Computed values

crystal	system	theory	remark	ECoN in cation layer 1 from the surface (mean of both sides)	ECoN in cation layer 2 from the surface (mean of both sides)	ECoN in cation layer 3 from the surface (mean of both sides)
a free-standing (211) film of 5 cation layers cut from antipolar orthorhombic (Pbca) HfO2	indexed on a 10.0 × 5.2 × 5.0 Å cell, with 4 × (O replaced by 2 F) on each face per 89 Å² cell	r2SCAN+rVV10	not checked against measurements	6.4	6.8	6.9